Calculated properties

Crystal & Symmetry & System & Functional & Remark & Result & experiment \\
\hline
BaSe3 (barium triselenide) & P-42_1m & (001) biaxial strain, ε_∥ = +2.25%, ε_⊥ = 0 & DFT (PBEsol) & - & strain energy E_s 7.331 meV per atom; mean in-plane stress σ_∥ (positive = tensile) 1.887 GPa & - \\
GaP (gallium(III) phosphide) & - & - & DFT (PBE) & - & hole conductivity effective mass (directional harmonic mean) 0.190 m_e & hole mass 0.6 m_e (cubic) \\
Sn7MgO8 & R3m & - & vdW-DF-C09 & - & hole conductivity effective mass (directional harmonic mean) 1.856 m_e & - \\
sulvanite-type copper tantalum selenide & - & +0.8% [111] uniaxial strain & r²SCAN+D3(BJ) & - & calculated direct band gap 2.188 eV & - \\
ordered NbAs0.25P0.75 & Pmm2 & -0.75% [010] uniaxial strain & SevenNet-l3i5 (machine-learned potential) & - & volume 16.6 Å³ per atom & - \\
KLaRu2O6 & Amm2 & (001)-plane biaxial strain: +1.5% & DFT (PBEsol) & - & a-axis length 7.465 Å; b-axis lattice constant 3.265 Å; lattice constant c 9.989 Å; ρ 6.496 g/cm³; mean nearest-neighbour distance 2.087 Å; minimum first-shell distance around O 1.864 Å & - \\
NbMoN2 & P-3m1 & - & PET-OMAD-S (machine-learned potential) & doubtful: the cell's symmetry or starting geometry may have kept it from a lower structure & E_form -0.89 eV/atom & - \\
BeAl2O4 & Pnma & - & MACE-MPA-0 (machine-learned potential) & - & E_form -3.11 eV/atom & formation enthalpy -2280 kJ/mol (298 K) \\
Ge2Si & Imm2 & pressure: 4 GPa & DFT (PBEsol) & - & a-axis length 3.892 Å; b-axis lattice constant 11.65 Å; lattice constant c 5.486 Å; ρ 4.627 g/cm³; mean nearest-neighbour distance 2.368 Å & - \\
Y3Sc4InN8 & Pm & pressure: 1.5 GPa & MACE-MPA-0 (machine-learned potential) & - & volume 12.8 Å³ per atom & - \\
Ge2Ga2Te5 & P-3m1 & - & rVV10 & - & lowest optical phonon frequency at Γ (imaginary shown as negative) -60.54 cm^-1 & - \\
In6Te3SeS2 & - & sheet & DFT (PBEsol) & doubtful & IP 5.58 eV & - \\
LaYAl2O6 & P4/mmm & (001) biaxial strain, ε_∥ = +3%, ε_⊥ = 0 & DFT (PBE) & - & mean nearest-neighbour distance 2.071 Å; minimum first-shell distance around O 1.882 Å; maximum first-shell O–neighbour separation r_max 1.943 Å & - \\
InAuB2C2 & P-3m1 & in the LiAuB2C2 lattice & r²SCAN+rVV10 & - & mean density of states in a window of roughly ±0.2 eV centred on E_F 0.174 states/eV per atom & - \\
wurtzite SiGe & P63mc & - & rVV10 & doubtful: it includes the strain energy of another functional's geometry & E_form 0.05 eV/atom & - \\
Mn6InGaC2 & P4/mmm & - & SevenNet-0 (machine-learned potential) & - & volume 11.6 Å³ per atom & - \\